DFT results

Calculations on an In atom (bonded to 5 O at 2.06 to 2.32 Å) (the higher in coupling of 2 such) in amorphous In-Ga-Zn-O (In:Ga:Zn = 3:2:1) (quenched structure 7, no defects) with LAK on r²SCAN geometries (remark: such values missed their lab check, which had only other elements; a learned potential made the glass) yield a quadrupole coupling C_Q of ¹¹⁵In of 450 MHz.
Calculations on an In atom (bonded to 6 O; 4.00 Å from the defect) at interstitial H (charge +1; as a hydroxyl; nearest metals Zn at 2.4 Å, In at 2.5 Å, In at 2.6 Å, In at 2.7 Å and Zn at 2.8 Å) in amorphous InZnO_x (In/Zn = 2/1) with HSE06 on r²SCAN geometries (remark: such values missed their lab check, which had only other elements; a learned potential made the glass) yield a quadrupole coupling C_Q of ¹¹⁵In of 149 MHz.
With HSE06 on r²SCAN geometries, we obtain for an In atom (bonded to 5 O; to 6 O without the defect; 3.43 Å from the defect) at an O vacancy holding one H (charge -1; as H on metal; the missing O was bonded to 1 In, 1 Ga and 2 Zn; nearest metals Ga at 1.7 Å, Zn at 1.9 Å, In at 2.1 Å, Zn at 2.2 Å and Zn at 3.4 Å) in a-InGaZnO4 (cooling rate 270 K/ps) (remark: such values missed their lab check, which had only other elements; a learned potential made the glass; metals trap two of the electrons, and in HSE06 such forms are almost never as stable as charge +1) a quadrupole coupling C_Q of ¹¹⁵In of -271 MHz.
Calculations on an In atom (bonded to 6 O; 3.01 Å from the defect) at interstitial H (charge +1; as a hydroxyl; nearest metals Ga at 2.4 Å, In at 2.8 Å, Ga at 2.8 Å, In at 3.0 Å and Ga at 3.1 Å) in amorphous InGaO_x (In/Ga = 1/2) with LAK on r²SCAN geometries (remark: such values missed their lab check, which had only other elements; a learned potential made the glass) yield a quadrupole coupling C_Q of ¹¹⁵In of -338 MHz.
With LAK on r²SCAN geometries, we obtain for an In atom (bonded to 6 O at 2.06 to 2.42 Å) in amorphous In-Zn oxide (In:Zn = 1:2) (defect-free, quenched sample 7) (remark: such values missed their lab check, which had only other elements; a learned potential made the glass) a quadrupole coupling C_Q of ¹¹⁵In of -210 MHz.
Calculations on an In atom (bonded to 6 O; 3.92 Å from the defect) at an O vacancy holding two H (charge 0; as two H on metals; the missing O was bonded to 2 In and 2 Zn; nearest metals In at 2.1 Å, Zn at 2.3 Å, In at 2.4 Å, Zn at 2.6 Å and Zn at 3.7 Å) in amorphous In-Ga-Zn oxide (In:Ga:Zn = 5:1:3) with r²SCAN (remark: such values missed their lab check, which had only other elements; a learned potential made the glass) yield a quadrupole coupling C_Q of ¹¹⁵In of 112 MHz and a field-gradient asymmetry η of 0.15.
Calculations on an In atom (bonded to 5 O at 2.06 to 2.31 Å) (the higher in coupling of 2 such) in amorphous In-Ga-Zn oxide (In:Ga:Zn = 4:1:1) (defect-free, quenched sample 5) with LAK on r²SCAN geometries (remark: such values missed their lab check, which had only other elements; a learned potential made the glass) yield a quadrupole coupling C_Q of ¹¹⁵In of 420 MHz.
Calculations on an In atom (neighbours O at 2.13, 2.18, 2.22, 2.25 and 2.41 Å; H at 1.90 Å; nearest metal Zn at 3.20 Å; 1.9 Å from the defect) at interstitial H (charge -1; as H on metal; nearest metals In at 1.9 Å, In at 2.0 Å, Ga at 3.0 Å, Ga at 3.2 Å and In at 3.4 Å) in amorphous In-Ga-Zn-O (In:Ga:Zn = 2:3:1) with LAK on r²SCAN geometries (remark: such values missed their lab check, which had only other elements; a learned potential made the glass; the structure isn't a minimum in HSE06; usually not the lowest form at this charge) yield a quadrupole coupling C_Q of ¹¹⁵In of -234 MHz and a field-gradient asymmetry η of 0.63.
Calculations on an In atom (bonded to 6 O; to 5 O without the defect; 3.97 Å from the defect) at interstitial H (charge +1; as a hydroxyl; nearest metals In at 2.5 Å, In at 2.6 Å, In at 2.8 Å, Ga at 2.8 Å and In at 3.1 Å) in amorphous InGaO_x (In/Ga = 2/1) with LAK on r²SCAN geometries (remark: such values missed their lab check, which had only other elements; a learned potential made the glass) yield a quadrupole coupling C_Q of ¹¹⁵In of 319 MHz.
With HSE06 on r²SCAN geometries, we obtain for an In atom (with a share of the trapped electrons; neighbours O at 2.13, 2.16, 2.24 and 2.28 Å; nearest metal Zn at 2.85 Å; 1.81 Å from the defect) at an O vacancy (charge 0; the missing O was bonded to 3 In and 1 Zn; nearest metals In at 1.8 Å, Zn at 2.1 Å, In at 2.3 Å, In at 2.3 Å and Ga at 3.3 Å) in amorphous In-Ga-Zn-O (In:Ga:Zn = 2:1:1) (remark: such values missed their lab check, which had only other elements; a learned potential made the glass) a quadrupole coupling C_Q of ¹¹⁵In of -360 MHz and a field-gradient asymmetry η of 0.43.
With r²SCAN with semicore states, we obtain for an In atom (bonded to 5 O at 2.07 to 2.20 Å) (the lower in coupling of 2 such) in non-crystalline In2O3 (quenched structure 6, no defects) (remark: such values missed their lab check, which had only other elements; a learned potential made the glass) a quadrupole coupling C_Q of ¹¹⁵In of -242 MHz.
Calculations on an In atom (bonded to 6 O; 3.18 Å from the defect) at an O vacancy (charge +2; the missing O was bonded to 3 In; nearest metals In at 2.3 Å, In at 2.5 Å, In at 2.8 Å, In at 3.2 Å and In at 3.2 Å) in amorphous In-Zn oxide (In:Zn = 5:1) with r²SCAN (remark: such values missed their lab check, which had only other elements; a learned potential made the glass) yield a quadrupole coupling C_Q of ¹¹⁵In of -165 MHz and a field-gradient asymmetry η of 0.89.